First-principles data

Formula; Space group; Theory; Result
Cr₂OCl₂; #12; r2SCAN+rVV10; volume 17.4 Å³/atom
Sr₃Rh₂O₅Cl₂; #139; DFT (r2SCAN); "largest atomic moment 0.67 μB; magnetisation 0.00 T; size of the spin polarisation at Fermi level 0.0 %; lead of parallel spins over the best other order 0.0 meV per magnetic atom"